{"formula": "monoclinic HfO2", "sg": "P21/c, monoclinic", "case": "tin–calcium complex (Sn_Hf–Ca_Hf), charge -1, spin 1/2, about C1 symmetry, nucleus: Hf with 7 O at 1.98 to 2.32 Å, 2.09 Å from the atom with the most spin", "xc": "HSE06", "remark": "this charge is never the stable one; the isotropic part lacks core polarization", "¹⁷⁷Hf isotropic hyperfine parameter a_iso [MHz]": -24.5, "dipolar ¹⁷⁷Hf hyperfine coupling constant T (A∥ = a_iso + 2T) [MHz]": 0.93}
{"formula": "(101) surface of α-cristobalite SiO2 with 4.9 Q³ silanols/nm²", "case": "band of the torsion of OH bonded to Si (one mode per cell) at the reacting site before the step Hf-O-H* + SiMe3(NMe2) → Hf-O-SiMe3* + HNMe2 (earlier: HfCl4 binds at O-H and loses Cl as HCl, then H2O replaces the grafted group's Cl with OH, releasing HCl (three times)), 1.6 nm² per periodic cell", "xc": "r2SCAN+rVV10", "remark": "not checked against measurements", "infrared band strength per cell for out-of-plane polarisation [km/mol]": 19}
{"formula": "reaction CoCp(CO)2* → CoCp(CO)* + CO* on Co/Si-terminated CoSi(100) precovered with 5.1 I per nm²", "case": "slab cell with a surface area of 1.56 nm²", "xc": "harmonic transition-state theory on RPBE//rev-vdW-DF2", "remark": "may be too fast, as any rise to the separated fragments isn't counted", "log10 of the probability of reaction per impinging gas molecule at 300 °C, provided the layer does not block it": -29.3}
{"formula": "Si(111), with one OH on each top Si atom", "case": "ordered monolayer of the silanetriol C4H12O3Si (O-H* + R-Si(OH)3 → O-Si(OH)2R* + H2O, R = butyl), surface density 3.91 molecules per nm², 2 in each cell", "xc": "rev-vdW-DF2", "remark": "this kind of calculation missed its lab check; such tilts were far too large; the silanes aren't cross-linked", "average cant angle of the tails, measured from the surface normal [deg]": 20.5}
{"formula": "(0001)-oriented wurtzite Al0.67Sc0.33N between shorted (110)-oriented molybdenum electrodes", "case": "8 cation planes thick, ordered alloy with zigzag chains of the rarer cation, bcc Mo strained to fit the film, abrupt single-domain model, with Pt in place of the metal of the electrode's first plane at its top interface, polarized away from the top interface", "xc": "r2SCAN+rVV10", "remark": "not checked against measurements; an electrode reconstructed", "ΔΦB,n,top relative to the unmodified interface [eV]": 0.83}
{"formula": "post-reaction adduct of the vapor-phase protonolysis RhF6 + (CH3)2NNH2 → Rh(CH3N(CH3)NH)F5 + HF", "case": "S = 3/2", "xc": "ωB97X-D3(BJ)", "Rh–F distance (bond broken in the reaction) [Å]": 3.66, "MBO of the Rh–F bond that breaks in the reaction": 0.00, "H–N distance (bond broken in the reaction) [Å]": 2.75, "MBO of the H–N bond that breaks in the reaction": 0.00, "d(Rh–N) for the bond formed by the reaction [Å]": 2.07, "Rh-N MBO (bond formed on reaction)": 0.74}
{"formula": "Ru-decorated Σ17 (410)[001] symmetric tilt GB in face-centred cubic Cu", "case": "substituted for Cu, areal solute concentration 3.79 atoms/nm²", "xc": "LDA + Landauer transport", "remark": "the same calculation in r2SCAN missed its lab check on pure metals' clean boundaries; what a magnetic solute adds depends strongly on the functional; the functionals differ on the solute's moment; may not be converged; its magnetic state is unsure", "spin-up areal resistance [fΩ m²]": 1.07, "spin-down specific resistance [fΩ m²]": 1.07}
{"formula": "CaAl2", "sg": "Fd-3m, cubic", "case": "vacancy–oxygen complex (V_Ca–O_i)", "xc": "PBEsol + defect scattering theory", "remark": "not checked against measurements", "specific residual resistivity (dilute limit) [μΩ cm per at.%]": 15.9}
{"formula": "Cu grain boundary diffusion along the Σ9 (221)[1-10] symmetric tilt boundary in fcc Rh", "xc": "RPBE", "remark": "the same calculation in r2SCAN missed its lab check", "energy of Cu in the substitutional position above its ground-state configuration there [eV]": 0.00, "substitutional copper–rhodium vacancy pair energy relative to the most stable copper state there [eV]": 1.13, "E(Cu interstitial or interstitialcy) − E(most stable Cu state there) [eV]": 0.97}
{"formula": "pristine α-Al2O3(0001)", "case": "C atom (bonded to 3 H and C; one of 2 alike) of intact adsorbed HNEt2, at a coverage of 0.73/nm²", "xc": "r2SCAN on r2SCAN+rVV10 geometries", "ground-state QTAIM charge of C [e]": 0.02, "net Bader charge of the core-ionized carbon atom, core-hole charge included [e]": -1.12, "increase in the adsorbate's Bader electron population with the core hole (an overestimate of the charge transfer)": 0.07, "spread of the C 1s initial-state shifts across like atoms (highest minus lowest) [eV]": 0.05}
{"formula": "ε-TaN(10-11), N termination, with C in a subsurface interstitial site", "case": "C in its lowest-energy position at depths up to 2.15 Å, 1.2 atoms nm⁻²", "xc": "rev-vdW-DF2", "remark": "a host atom moved far off its site; metastable, as a structure with a displaced host atom lies lower", "maximum displacement of the host atoms [Å]": 1.49, "host-lattice strain energy [eV]": 2.00}
{"formula": "wurtzite AlN", "case": "substitutional chromium impurity at the aluminum site, charge +1, spin 1, about C3v symmetry, nucleus: N with 1 Cr at 1.89 Å and 3 Al at 1.93 Å, 1.89 Å from the atom with the most spin", "xc": "PBEsol on HSE06 geometries", "¹⁴N isotropic hyperfine coupling constant [MHz]": -3.02, "axial part b of the ¹⁴N hyperfine interaction (A∥ = a_iso + 2b) [MHz]": -0.96, "CQ(¹⁴N) [MHz]": 0.75, "∫(ρ↑ − ρ↓) dV over the atom's Voronoi cell [electrons]": 0.022}
{"formula": "bare β-Si3N4 (0001) surface", "case": "surface N atom (bonded to 3 Si; 0.4 Å below the adsorbate-free surface's top heavy atom; one of 2 alike) beside reacted NF3 (split into N (on N) and 3 × F (on Si)), at a coverage of 0.67/nm²", "xc": "r2SCAN+rVV10", "remark": "the surface is metastable, as it has a lower form; other products may be lower", "N-Si bond length (min) [Å]": 1.70, "max. N-Si bond distance [Å]": 1.90}